- baddeleyite-type HfO2, hafnium-site gold, charge -2, spin 1/2, about C1 symmetry, nucleus: O with 3 Hf at 2.13 to 2.18 Å and 1 Au at 2.23 Å, 2.23 Å from the atom with the most spin: hybrid DFT (HSE06) principal ¹⁷O hyperfine value (smallest in size) -50.2 MHz, principal ¹⁷O hyperfine value (middle in size) -50.4 MHz, principal ¹⁷O hyperfine value (largest in size) -112 MHz, core-polarization part of the isotropic ¹⁷O hyperfine coupling 16.7 MHz
- GeAsSe (Pnna), silicon interstitial: r2SCAN+rVV10 with HSE06 band edges (remark: a further charge may be stable; a lower state may be missing; the guest may have taken a host atom's site) lowest stable charge 0.00 e
- adsorbed W(OH)Cl4 on Si-terminated tetragonal WSi2(112): rev-vdW-DF2 (remark: the surface itself rearranges; some starts fell apart, so it may be short-lived) net Bader charge on the adsorbate -1.81 e, work function change on adsorption (one adsorbate per 1.24 nm²) 0.53 eV, highest harmonic wavenumber of the adsorbate 3482 cm-1
- dried amorphous SiO2, with strained, exposed Si and 1.4 free OH per nm², reaction SiH4 → SiH3* + H*, 1.45 nm² cell, gas at 10 Pa: transition-state theory on r2SCAN+rVV10 (remark: this method missed its lab check on sticking probabilities; one patch of a glass that a learned potential made; the product can fall back, so it assumes a further step that takes 1 s; the slab has a lower form; with estimated vibrations) log10 of the net rate per site in s⁻¹, ignoring competing reactions (150 °C) -0.3, log10 of the net rate per site in s⁻¹, ignoring competing reactions (250 °C) 0.0, log10 of the net rate per site in s⁻¹, ignoring competing reactions (350 °C) -0.8, log10 of the net rate per site in s⁻¹, ignoring competing reactions (450 °C) -2.3
- YSn2 (Cmcm), geometry optimized at the r²SCAN level, axis convention c < a < b: LAK + Boltzmann transport with a constant relaxation time (remark: the same calculation in r2SCAN missed its lab check on Hall coefficients for a constant mean free path; the mean Hall coefficient's sign depends on the scattering that is assumed) ordinary weak-field Hall coefficient at 295 K (negative if electron-like) (field along a) -0.957 ×10⁻¹⁰ m³/C, ordinary weak-field Hall coefficient at 295 K (negative if electron-like) (field along b) -0.673 ×10⁻¹⁰ m³/C, ordinary weak-field Hall coefficient at 295 K (negative if electron-like) (field along c) -0.255 ×10⁻¹⁰ m³/C, ordinary weak-field Hall coefficient at 295 K (negative if electron-like) (averaged over directions) -0.628 ×10⁻¹⁰ m³/C
- a-InGaZnO4 at a low density of 5.24 g/cm³, In atom (neighbours O at 2.05, 2.17, 2.18, 2.20, 2.32 and 2.60 Å; nearest metal Zn at 3.13 Å; 4.5 Å from the defect) at an O vacancy (charge +1; the missing O was bonded to 2 Ga and 1 Zn; nearest metals Ga at 1.8 Å, Ga at 1.8 Å, Zn at 2.2 Å, Ga at 3.2 Å and In at 3.4 Å): DFT (r2SCAN) (remark: not checked against measurements; a learned potential made the glass; this method's Ga and In couplings were 30 to 70% too small in two measured radicals; the isotropic part lacks core polarization; this form is never the stable one in HSE06) isotropic ¹¹⁵In hyperfine coupling 97.0 MHz, principal ¹¹⁵In hyperfine value (smallest in size) 94.0 MHz, principal ¹¹⁵In hyperfine value (middle in size) 94.0 MHz, principal ¹¹⁵In hyperfine value (largest in size) 101 MHz
- an isolated pair of neutral Ti and Se atoms, lowest electronic state found, relative to the separate atoms: scalar-relativistic r2SCAN (remark: not checked against measurements; r2SCAN's free Ti atom has a configuration that isn't the lowest in CCSD(T)) interaction energy (1.5 Å apart) 10.00 eV, interaction energy (1.6 Å apart) 4.530 eV, interaction energy (1.8 Å apart) -1.579 eV, interaction energy (2 Å apart) -3.986 eV
- 2×1-reconstructed Si(001) with rebonded SB steps, otherwise H-terminated, reaction Cl* + H* → HCl(g) (recombinative desorption) at the two atoms of the upper terrace's last dimer (Si-Cl and Si-H), periodic surface cell, 4.73 nm²: transition-state theory on HSE06-D3(BJ)//r2SCAN+rVV10 with a CCSD(T) cluster correction (remark: r2SCAN+rVV10 missed its lab check on barriers; a bare dimer is flat rather than buckled in some state; the products lie above the transition state) log10 of the rate constant of crossing the barrier in s⁻¹ (400 °C) -6.5, log10 of the rate constant of crossing the barrier in s⁻¹ (600 °C) -1.8, log10 of the rate constant of crossing the barrier in s⁻¹ (800 °C) 1.1, log10 of the rate constant of crossing the barrier in s⁻¹ (1000 °C) 3.1
- RP-type layered perovskite Ba2TiO4, (001) film at 0% biaxial strain, space group Fmm2: HSE06 on r2SCAN+rVV10 geometries (remark: not checked against measurements) calculated band gap 3.52 eV
- bare Co(0001) substrate, ordered monolayer of the phosphonic acid C4H11O3P (R-PO(OH)2 → RPO3H* + ½ H2, R = butyl), molecular coverage 3.81 nm⁻², 1 per periodic cell: r2SCAN+rVV10 on rev-vdW-DF2 geometries (remark: this kind of calculation missed its lab check; such changes were mostly too negative) change in work function on coating -1.59 eV
- H-terminated Si0.75Ge0.25(001)-(2×1) apart from the reaction site, pseudomorphically strained to Si (−1.0%), reaction B2H6(g) → BH3* + BH3(g) (dissociative adsorption) at the two atoms of one dimer (bare Si and bare Si), periodic surface cell, 2.36 nm²: rev-vdW-DF2//r2SCAN+rVV10 (remark: not checked against measurements; one random arrangement of the alloy) adsorption energy before reaction (negative if bound) -0.29 eV, reaction energy (from the separated reactants to the separated products) 0.02 eV
- gas-phase AlH⁺ production via e⁻ + AlH(CF3) → AlH⁺ + CF3 + 2e⁻: r2SCAN-D4//ωB97X-D3(BJ) (remark: not checked against measurements) thermochemical threshold energy at 0 K 10.01 eV